Simulation summary

LC-ωPBE-D3(BJ)/SMD//B3LYP-D4 predicts that aqueous-phase scission of the silicon–oxygen bond in Si(OH)F2-OSiH3 (a molecular model for SiO2) by the H2F3⁻ ion (microsolvated by 3 extra waters, 1 mol/L etchant, associative route) (remark: this method missed its lab check) has a Gibbs energy change from the separated reactants to the first intermediate (adduct) at 25 °C of 3.4 kJ mol⁻¹.
LC-ωPBE-D3(BJ)/SMD//B3LYP-D4 predicts that the aqueous cleavage of the Si-N bond of SiCl(OH)2-NHSiH3 (a cluster model of nitride with leftover Cl) by F⁻ (microsolvated by 3 extra waters, 1 mol/L etchant, associative route) (remark: this method missed its lab check) has a Gibbs energy change from the separated reactants to the first intermediate (adduct) at 25 °C of -2.1 kJ mol⁻¹, a ΔG of TS2 vs. separated reactants (H transfer, 25 °C) of 64.4 kJ mol⁻¹, a G_rel of intermediate 2 (adduct, 25 °C, reference: reactants at infinite separation) of 60.5 kJ mol⁻¹ and a Gibbs free energy of TS3 (Si-N bond cleavage) relative to the separated reactants at 25 °C of 72.8 kJ mol⁻¹.
PBE0-D3(BJ)/SMD//B3LYP-D4 gives the aqueous cleavage of the In-N bond of [In(OH)3-NH2]⁻ (a cluster model of InN in an alkali) by HF2⁻ (3 further explicit waters, etchant at 1 mol/L, a path on which the metal first binds the new group) (remark: this method missed its lab check; continuum solvation is poor at so high a charge; includes the metal's uptake of water; the metal may hold too few waters) a G_rel of the 1st intermediate (intact bond, new metal-bound group other than H2O, T = 25 °C, referenced to separated reactants) of -64.9 kJ mol⁻¹.
r²SCAN-D4/SMD//B3LYP-D4 gives Si–N bond cleavage in Si(NH2)3-NH2 (silicon nitride cluster model) via acid hydrolysis with aqueous H3O⁺ (microsolvated by 4 extra waters, 1 mol/L etchant, associative route) (remark: this method missed its lab check; a structure keeps a stray imaginary mode) a Gibbs energy change from the separated reactants to the first intermediate (adduct) at 25 °C of -36.4 kJ mol⁻¹.